Calculated properties

At the G0W0@ωB97X-D3(BJ)//ωB97X-D3(BJ) level, gaseous SnCl2(PMe3) (name: dichloro(trimethylphosphine)tin) (remark: not checked against measurements) shows a binding energy of occupied level 14 counted down from the HOMO, degenerate levels counted once of 18.8 eV, a binding energy of occupied level 15 counted down from the HOMO, degenerate levels counted once of 23.3 eV, a binding energy of occupied level 16 counted down from the HOMO, degenerate levels counted once of 23.4 eV and a binding energy of occupied level 17 counted down from the HOMO, degenerate levels counted once of 25.3 eV.
At the G0W0@ωB97X-D3(BJ)//ωB97X-D3(BJ) level, gaseous GaCl2(dmae) (name: dichloro(2-dimethylaminoethoxo)gallium) (remark: not checked against measurements) shows a binding energy of occupied level 14 counted down from the HOMO, degenerate levels counted once of 17.7 eV, a binding energy of occupied level 15 counted down from the HOMO, degenerate levels counted once of 18.0 eV, a binding energy of occupied level 16 counted down from the HOMO, degenerate levels counted once of 20.2 eV, a binding energy of occupied level 17 counted down from the HOMO, degenerate levels counted once of 22.0 eV, a binding energy of occupied level 18 counted down from the HOMO, degenerate levels counted once of 24.1 eV and a binding energy of occupied level 19 counted down from the HOMO, degenerate levels counted once of 24.2 eV.
According to G0W0@ωB97X-D3(BJ)//ωB97X-D3(BJ), gaseous Sn(OH)(iPr-amd) (name: (N,N'-diisopropylacetamidinato)(hydroxo)tin) (remark: not checked against measurements) has a binding energy of occupied level 14 counted down from the HOMO, degenerate levels counted once of 15.4 eV, a binding energy of occupied level 15 counted down from the HOMO, degenerate levels counted once of 16.5 eV, a binding energy of occupied level 16 counted down from the HOMO, degenerate levels counted once of 16.9 eV, a binding energy of occupied level 17 counted down from the HOMO, degenerate levels counted once of 17.7 eV, a binding energy of occupied level 18 counted down from the HOMO, degenerate levels counted once of 19.0 eV and a binding energy of occupied level 19 counted down from the HOMO, degenerate levels counted once of 20.3 eV.